Calculated properties

DFT (PBE) run on trirutile-type magnesium ditantalate (0 0 1), film 18.4 angstroms in thickness (remark: doubtful: it includes the strain energy of another functional's geometry) finished: specific surface energy = 2.0 J/m^2
DFT (r2SCAN) run on NbTaC2 (10-10) (space group R-3m), film 3.6 angstroms in thickness (remark: doubtful: it includes the strain energy of another functional's geometry) finished: specific surface energy = 2.9 J/m^2
DFT (PBEsol) run on AuNa2 (1 0 1) (space group I4/mcm), film 4.3 angstroms in thickness (remark: doubtful: it includes the strain energy of another functional's geometry) finished: specific surface energy = 0.4 J/m^2
MACE-MPA-0 (machine-learned potential) run on Bi3Se2S (11-20) (space group P-3m1), film 4.5 angstroms in thickness finished: specific surface energy = 0.2 J/m^2
DFT (PBE) run on Na2BrF (1 1 0) (space group P4/mmm), film 8.4 angstroms in thickness finished: specific surface energy = 0.0 J/m^2
WC run on yttrium sesquioxide (0001) (space group R-3c), film 5.0 angstroms in thickness (remark: doubtful: it includes the strain energy of another functional's geometry) finished: specific surface energy = 1.5 J/m^2; vs experimental value: Y2O3 (cubic, Ia-3): mean surface energy = 1.66 J/m² (surface enthalpy)
MACE-MPA-0 (machine-learned potential) run on CoRh (10-10) (space group P6_3/mmc), film 9.0 angstroms in thickness finished: specific surface energy = 2.0 J/m^2
DFT (r2SCAN) run on titanium(III) nitride (0 0 1), film 18.9 angstroms in thickness finished: specific surface energy = 1.5 J/m^2
SevenNet-0 (machine-learned potential) run on TiTaCN (space group R3m), (11-20) surface, 4.6 Å film finished: specific surface energy = 2.6 J/m^2
MS2 run on chalcopyrite AISe (1 1 0) (space group I-42d), film 13.1 angstroms in thickness (remark: doubtful: it includes the strain energy of another functional's geometry) finished: specific surface energy = 0.3 J/m^2
CHGNet 0.3.0 (machine-learned potential) run on Co3Ir2 (0 0 1) (space group Immm), film 19.4 angstroms in thickness finished: specific surface energy = 2.2 J/m^2
MACE-MPA-0 (machine-learned potential) run on Hf2Ge (1 0 1) (space group I4/mcm), film 8.2 angstroms in thickness finished: specific surface energy = 1.8 J/m^2
BLYP+D3(BJ) run on Li2CaSiO4 (space group I-42m), (100) surface, 12.6 Å film (remark: doubtful: it includes the strain energy of another functional's geometry) finished: specific surface energy = 1.8 J/m^2
MACE-MPA-0 (machine-learned potential) run on Fe2CaPAs (1 0 0) (space group I4mm), film 7.7 angstroms in thickness finished: specific surface energy = 1.5 J/m^2
PET-OMat-S (machine-learned potential) run on L12 Ni3Fe (space group Pm-3m), (111) surface, 6.0 Å film finished: specific surface energy = 2.1 J/m^2
DFT (r2SCAN) run on Heusler AlCo2V (1 1 0), film 8.0 angstroms in thickness (remark: doubtful: it includes the strain energy of another functional's geometry) finished: specific surface energy = 2.7 J/m^2
DFT (PBE) run on In3P2As (0 1 0) (space group Imm2), film 6.4 angstroms in thickness finished: specific surface energy = 0.6 J/m^2
DFT (PBEsol) run on WMo2 (space group I4/mmm), (001) surface, 9.4 Å film finished: specific surface energy = 3.6 J/m^2
DFT (PBE) run on tripotassium phosphide (0001) (space group P6_3/mmc), film 5.1 angstroms in thickness finished: specific surface energy = 0.2 J/m^2
DFT (PBE) run on TaCrC2 (space group P-6m2), (11-20) surface, 7.2 Å film (remark: doubtful) finished: specific surface energy = 1.4 J/m^2
r2SCAN+SOC run on MoTaCN (11-20) (space group P3m1), film 7.3 angstroms in thickness (remark: doubtful: it includes the strain energy of another functional's geometry) finished: specific surface energy = 2.8 J/m^2
DFT (PBEsol) run on WTiAsP (0 1 0) (space group Imm2), film 6.6 angstroms in thickness finished: specific surface energy = 2.4 J/m^2
DFT (PBE) run on AuCu3Sn4 (space group P-3m1), (10-10) surface, 7.2 Å film (remark: doubtful: it includes the strain energy of another functional's geometry) finished: specific surface energy = 0.8 J/m^2
DFT (PBEsol) run on CrWNb2N2 (1 1 0) (space group P4mm), film 8.7 angstroms in thickness (remark: doubtful: it includes the strain energy of another functional's geometry) finished: specific surface energy = 2.4 J/m^2
PBE+D3(BJ) run on AgKTe (1 0 0) (space group P4/nmm), film 7.1 angstroms in thickness (remark: doubtful: it includes the strain energy of another functional's geometry) finished: specific surface energy = 0.5 J/m^2
DFT (r2SCAN) run on ruthenia (0 0 1) (space group P4_2/mnm), film 20.1 angstroms in thickness finished: specific surface energy = 2.0 J/m^2
RPBE run on Ta2NbC3 (space group Immm), (001) surface, 19.0 Å film (remark: doubtful: it includes the strain energy of another functional's geometry) finished: specific surface energy = 3.2 J/m^2
DFT (PBEsol) run on Cs3BrI2 (space group Cmmm), (100) surface, 9.4 Å film finished: specific surface energy = 0.1 J/m^2
PET-OMat-S (machine-learned potential) run on FeNi2 (space group I4/mmm), (001) surface, 5.3 Å film finished: specific surface energy = 2.3 J/m^2
PET-MAD-S 1.6 (machine-learned potential) run on δ′-Ti2N (space group I41/amd), (100) surface, 6.2 Å film finished: specific surface energy = 2.2 J/m^2
PBE+D3(BJ) run on Na2CsBO3 (1 0 0) (space group Pmmn), film 8.8 angstroms in thickness (remark: doubtful: it includes the strain energy of another functional's geometry) finished: specific surface energy = 0.9 J/m^2
AM05 run on NiCoSi2 (1 0 0) (space group P2_1), film 13.2 angstroms in thickness (remark: doubtful: it includes the strain energy of another functional's geometry) finished: specific surface energy = 2.5 J/m^2